First-principles data

CsMg4As3 (P4/mmm) by r2SCAN => effective mass of electrons 0.35 m₀
BaHfSiO5 (C2/c) by r2SCAN => effective mass of electrons 0.83 m₀